{"compound": "unsupported (110) nanosheet comprising 6 cationic layers of t-Hf0.5Zr0.5O2 (P42/nmc)", "system": "indices based on a 3.6 × 3.6 × 5.2 Å unit cell, alternating Hf/Zr layers, 2 extra O (peroxo) per 26 Å² on each side", "method": "HSE06 on r²SCAN+rVV10 geometries", "remark": "this method missed its lab check; it may have no barrier to the lower form; only metastable; the k-mesh can miss a band edge", "IP (bulk VBM, average of both sides) [eV]": 9.21}
{"compound": "substrate-free HfO2 film 8 cation layers thick, cut parallel to the (201) plane of the antipolar Pbca crystal", "system": "6 adsorbed H2O per face per 74 Å² surface unit cell, indices based on a 10.0 × 5.2 × 5.0 Å unit cell", "method": "one-shot HSE06 on r²SCAN+rVV10 orbitals and geometries", "remark": "not checked against measurements; some molecules are loosely bound and turn easily; sensitive to the arrangement of H; the k-mesh can miss a band edge", "average ionization potential of the two surfaces [eV]": 7.42, "average electron affinity (EA) of the top and bottom surfaces [eV]": 1.34, "calculated E_g (counting any surface states) [eV]": 6.1}